Computed values

When an O atom (bonded to 2 In and 2 Ga at 1.92 to 2.27 Å) in amorphous In-Ga oxide (In:Ga = 1:2) (defect-free, quenched sample 5) is calculated with DFT-r2SCAN (remark: such values missed their lab check; a learned potential made the glass; the sign means little, as η is near 1), the quadrupole coupling C_Q of ¹⁷O is 1.17 MHz and the field-gradient asymmetry η is 0.97. When the aqueous cleavage of the Si-N bond of SiF3-N(SiH3)2 (a cluster model of silicon nitride) by OH⁻ (no further explicit waters, etchant at 1 mol/L, associative path) is calculated with LC-ωPBE-D3(BJ)/SMD//B3LYP-D4 (remark: this method missed its lab check; with so few waters the barrier may be far off; ωB97M-V's Si-N barriers are far below those from measured etch rates), the Gibbs energy barrier at 25 °C (largest rise from the reactants or any minimum reached first) is 106.7 kJ/mol and the log10 of the Eyring rate per bond in s⁻¹ (25 °C, 1 mol/L of etchant) is -5.9.